DFT results

We ran PBEsol on CrVO4-type PVO4 (Cmcm) (-2.4% uniaxial strain along [100]) (remark: not the ground state) and found that its net spin moment is 0.33 μ_B/atom.